Formula, System, Functional, Remark, Relative energy (polar Pca2_1 phase = 0) [meV per formula unit]
tetragonal (P42/nmc) ZrO2 with Be on 6.25% of the cation sites and compensating vacancies on 3.12% of the O sites, "stress-free, one quasi-random Zr30Be2O62 cell", DFT-LDA, the same calculation in r2SCAN+rVV10 missed its lab check, -57.7
"antipolar Pbca phase of ZrO2 with 12.5% of the cations replaced by Y, another 6.25% by Ce and 3.12% of the O atoms removed for charge compensation", "fully relaxed, single Zr26Y4Ce2O62 SQS", HSE06 on r²SCAN+rVV10 geometries, not checked against measurements; the polar phase is strongly distorted; the antipolar phase is strongly distorted, 2.4
"Al,Ti-codoped m-HfO2 (P21/c), 6.25% Al and 3.12% Ti per cation site, compensating V_O on 1.56% of O sites", "fully relaxed, single Hf29Al2TiO63 SQS", HSE06 on r²SCAN+rVV10 geometries, not checked against measurements, -63.5
"non-polar orthorhombic (Pbcn) HfO2 with Zr on 75% of the cation sites, with the dopants filling adjacent cation planes in turn, normal to the polar phase's b axis", "relaxed lattice, Zr24Hf8O64 simulation cell", r2SCAN meta-GGA, not checked against measurements, 59.1
"antipolar Pbca phase of HfO2 with 6.25% of the cations replaced by Y, another 3.12% by Ti and 1.56% of the O atoms removed for charge compensation", "fully relaxed, single Hf29Y2TiO63 SQS", r2SCAN meta-GGA, not checked against measurements, -14.6
antipolar orthorhombic (Pbca) ZrO2 with Si on 6.25% of the cation sites and uncompensated vacancies on 3.12% of the O sites, "stress-free, one quasi-random Zr30Si2O62 cell", r²SCAN+rVV10, not checked against measurements, 21.4
"monoclinic (P21/c) ZrO2 with Ca on 3.12% of the cation sites, compensating vacancies on 1.56% of the O sites and uncompensated vacancies on 1.56% of the O sites", "stress-free, one quasi-random Zr31CaO62 cell", r²SCAN+rVV10, not checked against measurements, -22.2
P42/nmc tetragonal ZrO2 containing 6.25% lutetium and 6.25% tantalum on the metal sites, "fully relaxed, single Zr28Lu2Ta2O64 SQS", r2SCAN meta-GGA, the same calculation in r2SCAN+rVV10 missed its lab check, 26.3
HfO2 in the tetragonal P42/nmc structure with V replacing 3.12% of the cations and N replacing 1.56% of the anions, "fully relaxed, single Hf31VO63N SQS", DFT (PBEsol), "the same calculation in r2SCAN+rVV10 missed its lab check; the tetragonal cell is distorted, and is tetragonal only on average", 51.9
nonpolar orthorhombic Pbcn polymorph of HfO2 at cation fractions of 6.25% Al and 6.25% Nb, "fully relaxed, single Hf28Al2Nb2O64 SQS", DFT (PBEsol), not checked against measurements, 28.1
"magnesium-doped o-HfO2 (Pbcn), dopant content 3.12% of cation sites, compensating oxygen-vacancy content 1.56% of oxygen sites", "fully relaxed, single Hf31MgO63 SQS", DFT-LDA, not checked against measurements, 131.8
"Al:ZrO2, monoclinic P21/c, with Al on 6.25% of cation sites, compensating V_O on 1.56% and uncompensated V_O on 3.12% of O sites", "fully relaxed, single Zr30Al2O61 SQS", HSE06 on r²SCAN+rVV10 geometries, not checked against measurements, -24.8